DFT results

| compound | system | method | intrinsic atomic orbital charge on Ir [e] | intrinsic atomic orbital charge on the acetylacetonate ligand [e] | mean intrinsic atomic orbital charge per water ligand [e] | intrinsic atomic orbital charge on the most positive H [e] |
|---|---|---|---|---|---|---|
| dication [Ir(C5H7O2)(H2O)4]²⁺ in water | octahedral, singlet, ligand bound by 2 carbonyl O; ligand, in any protonation state: acetylacetonate | ωB97M-V/SMD//B3LYP-D4 with no outer waters | 1.37 | -0.31 | 0.24 | 0.453 |